Computed values

Crystal  Space group  Theory  Surface energy σ [J m-2]
(210)-oriented Y2BiTe3 surface  P-4m2  r2SCAN+rVV10  0.62
(211)-oriented stannous oxide surface  P213  r²SCAN  0.39